Simulation summary

formula	space group	system	theory	result
Ta2C (tantalum hemicarbide)	P-3m1	vacancy-assisted tin migration, replacing tantalum, with a tantalum-site vacancy as its partner	r2SCAN	Sn magnetic moment at the saddle point 0 μB; relaxation volume at the saddle point 0.3 Å3; closest Sn-C contact in the saddle-point configuration 2.37 Å; closest Sn-Ta contact in the saddle-point configuration 2.82 Å
Zr	P63/mmc	Sn on Zr's site	r2SCAN	μ(Sn) 0 μB; Ω_rel -4.4 Å3; closest Sn-Zr contact 3.16 Å